[r2SCAN] CInTi2 MAX phase, spin-orbit: if heavy: r2SCAN electron-phonon resistivity at room temperature in the lowest-resistivity direction, including any SOC correction = 8.74 uOhm cm, resistivity anisotropy ρ_max/ρ_min (r2SCAN, with any spin-orbit correction) = 4.82, r2SCAN Ziman electron-phonon resistivity at 77 K, SOC-corrected where applicable = 1.05 uOhm cm, temperature coefficient of the phonon-limited resistivity at room temperature (r2SCAN, with any spin-orbit correction) = 0.430 % per K, Drude relaxation time at room temperature (r2SCAN, with any spin-orbit correction) = 31.4 fs, intraband plasma energy at the r2SCAN level = 3.62 eV
[Boltzmann equation in r2SCAN] Ag3AlBe8Ga2O14 (P-3m1, #164), temperature: 300: κ_l,avg (300 K, phonon BTE, r2SCAN) = 38.63 W/(m·K), mean fractional phonon linewidth ⟨Γ/ω⟩ at room temperature from r²SCAN = 0.7 %, off-diagonal share of the lattice thermal conductivity at room temperature from r2SCAN Boltzmann transport = 1.57 %
[r2SCAN] AlNbO6Ti(110) (P4_2nm, #102): ionisation energy = 7.57 eV
[isotropic Eliashberg theory in r2SCAN] ScNb4C4H (I4/m), spin-orbit: if heavy: isotropic Eliashberg T_c = 12.9 K